DFT results

According to LAK on r²SCAN geometries, a Ga atom (bonded to 4 O at 1.78 to 1.88 Å) in amorphous ternary oxide containing gallium and zinc in a mole ratio of 1 to 2 (defect-free, quenched sample 2) (remark: such values missed their lab check; a learned potential made the glass) has a nuclear quadrupole coupling constant C_Q of ⁷¹Ga of 26.5 MHz. According to RPBE//r²SCAN+rVV10, the reaction Al(CO)2* + 3 F* → AlF3(CO)2(g) at the added Al atom (originally bonded to 5 F) on defective α-AlF₃(011̄2) surface with one AlF₃ added as an ad-unit (1.92 nm² cell) (remark: not checked against measurements; a state may be metastable) has a desorption energy of the volatile etch product of 0.59 eV. At the DFT (r2SCAN) level, cerium-doped ZrO₂ in the polar Pca2_1 phase, Ce on 6.25% of cation sites ((111) film at -2% biaxial strain, one quasi-random Zr30Ce2O64 cell, uniform polarization reversal with the polar and spacer layers swapping roles) (remark: not checked against measurements) shows a barrier height for polarization switching of 20.1 meV per formula unit, an energy offset of the reversed-polarization state from the starting state, without dopant migration of 0.0 meV per formula unit and a half the switched polarization along c of 51.8 μC/cm². According to DFT (r2SCAN), an O atom (bonded to 2 In, 1 Ga and 1 Zn; 2.79 Å from the defect) at interstitial H (charge -1; as H on metal; nearest metals In at 1.8 Å, In at 2.1 Å, Zn at 2.6 Å, Ga at 3.1 Å and In at 3.2 Å) in a-InGaZnO (In:Ga:Zn = 3:1:2) (remark: not checked against measurements; a learned potential made the glass; usually not the lowest form at this charge; without the cell's charged background, about 0.2 eV higher per unit of positive charge; with the core hole its sign may differ) has an O 1s binding energy shift in the initial-state approximation, relative to the O mean in the pristine film of 0.55 eV and an initial-state O 1s core-level shift (CLS) from the same atom's binding energy in the pristine structure of -0.12 eV.